DFT results

With r2SCAN meta-GGA, we obtain for Mo substituting for Sb in CdSb2O6 (space group P-31m) (1 in 6) a calculated gap between filled and empty levels of 0.231 eV.

With HSE06 hybrid DFT, we obtain for Ga_{Zn} (site 4 of 4) in Cd3Zn4Te7 (space group R3m) (25% Ga doping) a calculated gap between filled and empty levels of 0.000 eV.

Calculations on Cl_{i}^× in Cs3MnCl5 (space group I4/mcm) (simulation box of 36 atoms) with DD-r²SCANH yield a calculated gap between filled and empty levels of 3.826 eV, a net spin moment of the cell of 19 μB and a largest spin moment on one atom of 4.525 μB.

With HSE06 hybrid DFT, we obtain for a neutral H vacancy (1-fold site) in KH3Cu2P2O8F2 (space group C2/m) (36-atom cell) a calculated gap between filled and empty levels of 0.630 eV, a net spin moment of the cell of 3 μB and a largest spin moment on one atom of 0.796 μB.

Calculations on Mn_{Tl} (9-fold site) in Tl3FeCl5 (space group Fmmm) (on 1 of 12 sublattice sites) with HSE06 hybrid DFT yield a calculated gap between filled and empty levels of 0.048 eV, a net spin moment of the cell of 20 μB and a largest spin moment on one atom of 4.484 μB.

With r²SCAN50, we obtain for Mn_{In} in InGaZnO4 (space group R3m) (on 1 of 7 sublattice sites) a calculated gap between filled and empty levels of 6.226 eV, a net spin moment of the cell of 4 μB and a largest spin moment on one atom of 3.700 μB.

With HSE06 hybrid DFT, we obtain for Co substituting for Ge in rutile GeO2 (space group P42/mnm) (1 in 8) a calculated gap between filled and empty levels of 1.736 eV, a net spin moment of the cell of 1 μB and a largest spin moment on one atom of 0.972 μB.

With DD-r²SCANH, we obtain for Sb_{Te} in K2TeS3 (space group P2_1/c) (on 1 of 4 sublattice sites) a calculated gap between filled and empty levels of 2.202 eV, a net spin moment of the cell of 1 μB and a largest spin moment on one atom of 0.274 μB.